rev-vdW-DF2 run on HCOO on acac-precovered Ru(10-15) (1.8 acac/nm²), 1.69 nm² cell, acac: acetylacetonate finished: net charge of the adsorbed species by Bader analysis = -0.59 e, work-function difference between the surface with and without the adsorbate = 0.23 eV, top harmonic vibrational frequency of the adsorbed species = 2950 cm⁻¹
r2SCAN on r2SCAN+rVV10 geometries run on hydroxylated α-cristobalite SiO2(101) (single silanols, 4.9 OH/nm²), In atom (bonded to 2 C and Cl, and to O of the surface) of intact adsorbed InMe2Cl, surface coverage 0.61 nm⁻² finished: In Bader charge (ground state) = 1.34 e, Bader atomic charge q(In) in the core-hole final state, hole charge counted = 1.74 e, adsorbate's uptake of Bader electrons in response to core ionisation (overstates the charge transfer) = 0.10
rev-vdW-DF2 run on the reaction AlCl3* → AlCl2* + Cl* on Al-terminated RuAl(100) precovered with 14.9 Al per nm², 1.07 nm² cell (remark: this method missed its lab check on clean surfaces' barriers; the layer is metastable; the clean surface's value is doubtful) finished: ΔETS relative to the clean surface (gas-phase reference for both) = 0.78 eV
HSE run on In-Ga-Zn oxide (amorphous, 1:1:4 metal atomic ratio), O vacancy (charge +1; the missing O was bonded to 4 Zn; nearest metals Zn at 1.8 Å, Zn at 2.1 Å, Zn at 3.1 Å, Zn at 3.2 Å and In at 3.4 Å) (remark: not checked against measurements; a learned potential made the glass; it may ionize in a larger cell) finished: ΔE vs. the mean of the q+1 and q−1 charge states (state q never stable if ΔE > 0) = 1.11 eV
HSE06 ΔSCF run on Al2O3/In-terminated InP(001), P atom (bonded to 1 P at 2.36 Å and 3 In at 2.46 to 2.57 Å; bonded to the added P; 2.2 Å into the InP from the interface) at P on In's site (charge 0; 0.4 Å into the InP from the interface) in a stack (remark: atoms' shifts narrowly missed their lab check; one small model of the interface; this charge may be bound only by the small cell) finished: EB(P 2p) − ⟨EB⟩(P 2p inside defect-free InP) = -0.02 eV
DD-r2SCAN + one-dimensional multiphonon theory with HSE06 coupling run on alpha-Al2O3 [R-3c], aluminum-site lithium, overall spin moment 1 μB when the defect charge is -1, 0 μB when it is -2 (remark: from an extrapolated curve; near or past the s-wave limit, so it only shows fast capture; such values missed their lab check badly, and real capture can be far faster) finished: hole-capture cross section of the -2 charge state at room temperature, direct multiphonon process = 7.4e-15 cm²
HSE run on ZrSiO4 [I41/amd], lanthanum-hydrogen pair (La_Zr–H_i), charge -1, spin 1/2, about C1 symmetry, nucleus: O with 1 Si at 1.60 Å and 2 Zr at 2.15 to 2.20 Å, 2.15 Å from the atom with the most spin (remark: this charge is never the stable one) finished: ¹⁷O isotropic hyperfine coupling constant = 5.21 MHz, A_dip(¹⁷O) (A∥ = A_iso + 2A_dip) = -2.21 MHz, net unpaired spin inside the atomic Voronoi polyhedron = 0.042 electrons, s-orbital spin population in the atom's PAW sphere = -0.001 electrons, Np↑ − Np↓ in the atom's PAW sphere = 0.003 electrons
RPBE//r2SCAN+rVV10 run on otherwise unpassivated AlAs(110) surface, reaction H2(g) + CH3* → H* + CH4(g) (exchange with a surface group; the molecule's H atom bonds to the surface group's C atom, and the rest of the molecule stays on the surface) at a surface Al atom, As-H at a neighbouring site, 1.36 nm² periodic surface cell (remark: not checked against measurements) finished: adsorption energy before reaction (negative if bound) = 0.07 eV, overall reaction energy, from separated reactants to separated products = -0.08 eV, reaction energy ΔE, separated reactants → adsorbed products (before desorption) = 0.08 eV, E_des (product) = -0.15 eV
r2SCAN+rVV10 run on isolated Au adatom on strained Ir(111) (in-plane εxx = εyy = −3%) finished: shortest distance to an Ir atom at the transition state of the lowest-barrier hop = 2.62 angstrom, perpendicular height at the transition state for the most favourable hop, referenced to the clean surface's highest atom = 2.24 angstrom, Bader charge at the saddle point of the lowest-barrier hop = -0.04 e, abs(ms) of the adatom from Hirshfeld partitioning, saddle point of the lowest-barrier hop = 0.00 μB
r2SCAN ΔSCF on r2SCAN+rVV10 geometries run on amino-functionalized (001) facet of monoclinic-phase HfO2, carrying 3.8 NH2 bridges and 3.8 OH bridges per nm², F atom (bonded to B, and to Hf of the surface) of intact adsorbed BF3, surface coverage 0.95 nm⁻² (remark: its lab check passed, but had no case like this; the surface is metastable, as it has a lower form) finished: binding energy Eb of the fluorine 1s level with respect to the vacuum level of the surface without adsorbates (calibrated to one measured line) = 690.46 eV
HSE06 ΔSCF on r2SCAN geometries run on zircon-type HfSiO4, phosphorus-vacancy pair (P_Si–V_Hf), charge -3, atom: P with 4 O at 1.50 to 1.58 Å, part of the defect (remark: such values missed their lab check, which had only other elements) finished: P 2p core-level shift with respect to P_Si in the +1 charge state = -1.74 eV
r²SCAN run on Se-substituted GaAlAs2 (P-4m2, 6.25% of the As sublattice, dopant concentration 1.4×10²¹ cm⁻³), ordered alloy, periodic dopants in charge state q = 0, undoped lattice parameters from r2SCAN, w/o SOC (remark: not checked against measurements) finished: dopant-induced shift of the lowest CBM sublevel = -0.168 eV, unfolded spectral weight of the lowest component of the split conduction band minimum = 48 %, dopant-induced shift of the second-lowest CBM sublevel = -0.059 eV, fraction of conduction-band-edge spectral weight in the second lowest of the split levels = 50 %